Simulation summary

r2SCAN + spin-orbit coupling gives C15H14N2OS (space group P-1) a valence spin splitting of 0.00 meV, a valence spin splitting coefficient α of 0.00 eV Å, a conduction spin splitting of 0.00 meV and a conduction spin splitting coefficient α of 0.00 eV Å. r2SCAN + spin-orbit coupling predicts that KSb2Se4 (space group P-1) has a valence spin splitting of 0.00 meV, a valence spin splitting coefficient α of 0.00 eV Å, a conduction spin splitting of 0.00 meV and a conduction spin splitting coefficient α of 0.00 eV Å.